Computed values

According to DFT (r2SCAN), the GaNi2Mg3(110) surface in Fd-3m (remark: on the Mg2Ni side of (110), next to Ni) has a DFT-r2SCAN reaction barrier for H2 dissociation from the adsorbed molecular precursor of 0.17 eV.